Calculated properties

Calculations on Cd$_{2}$Ni$_{4}$Tb$_{3}$ (space group Immm) with r²SCAN yield a formation energy of -0.40 eV per atom.

With rev-vdW-DF2, we obtain for GeI$_{2}$La$_{2}$ (space group R-3m) a formation energy of -1.30 eV per atom.

With r2SCAN+rVV10, we obtain for GeI$_{3}$In (space group Pna2$_{1}$) a formation energy of -0.37 eV per atom.

With r²SCAN, we obtain for Mg2(CN2)Cl2 (space group P-3m1) a formation energy of -1.32 eV per atom.

With r²SCAN, we obtain for CuPbTm (space group P6$_{3}$mc) a formation energy of -0.48 eV per atom.

With r²SCAN, we obtain for Ga$_{8}$Mg$_{7}$O$_{28}$Y$_{6}$ (space group P-1) a formation energy of -2.88 eV per atom.

With r²SCAN, we obtain for AlLaNi (space group P-62m) a formation energy of -0.49 eV per atom.

With r²SCAN, we obtain for PtScTm (space group Pnma) a formation energy of -1.10 eV per atom.

With PBE, we obtain for Ni$_{3}$S$_{5}$Ti (space group P3m1) a formation energy of -0.64 eV per atom.

Calculations on B$_{2}$BeCr$_{2}$ (space group P4/mbm) with PBE yield a formation energy of -0.42 eV per atom.

Calculations on PrIr2P2 (space group P4/nmm) with r²SCAN yield a formation energy of -1.11 eV per atom.

With r²SCAN, we obtain for Nb2HSe4 (space group P-6m2) a formation energy of -0.93 eV per atom.

Calculations on GaInSiTe$_{4}$ (space group I-4) with r²SCAN yield a formation energy of -0.21 eV per atom.

With r2SCAN+rVV10, we obtain for BaPbOI2 (space group C2/m) a formation energy of -1.77 eV per atom.

Calculations on HfSbZr (space group I4/mmm) with r²SCAN yield a formation energy of -0.59 eV per atom.

Calculations on BeTe$_{4}$Zn$_{3}$ (space group I-42m) with HSE06 yield a formation energy of -0.58 eV per atom.